DFT results

r2SCAN run on cubic Sc12Co6Ge (Im-3) (remark: another defect is cheaper) finished: energy of the cheapest swap of two unlike atoms = 2.14 eV
r2SCAN run on LaMg2P2 (P-3m1) finished: energy of the cheapest swap of two unlike atoms = 3.03 eV
r2SCAN run on rhombohedral NiW4S8 (R3m) finished: energy of the cheapest swap of two unlike atoms = 6.00 eV
r2SCAN+U run on orthorhombic Li2Ni2Mo3O12 (Pnma), elements: metals finished: energy of the cheapest swap of two unlike atoms = -0.10 eV
r2SCAN+rVV10 run on orthorhombic ordered WTe0.5Se1.5 (Cmce) finished: energy of the cheapest swap of two unlike atoms = 7.82 eV
r2SCAN run on Fe2TiSi (Fm-3m), elements: metals finished: energy of the cheapest swap of two unlike atoms = 2.06 eV
r2SCAN run on orthorhombic Co5Al3 (Cmmm) finished: energy of the cheapest swap of two unlike atoms = 0.05 eV
r2SCAN+rVV10 run on tetragonal ordered AlSb0.5P0.5 (P-4m2), elements: metals finished: energy of the cheapest swap of two unlike atoms = 3.40 eV
r2SCAN run on CsCeZnSe2S (Cmcm), elements: metals finished: energy of the cheapest swap of two unlike atoms = 1.92 eV
r2SCAN run on cubic Zr4Ni5Sn4 (P-43m), elements: metals (remark: another defect is cheaper) finished: energy of the cheapest swap of two unlike atoms = 3.40 eV
PBEsol run on monoclinic MoPt3 (C2/m), elements: metals finished: energy of the cheapest swap of two unlike atoms = 0.15 eV
r2SCAN run on tetragonal LuNi (I4_1/amd), elements: metals (remark: another defect is cheaper) finished: energy of the cheapest swap of two unlike atoms = 4.43 eV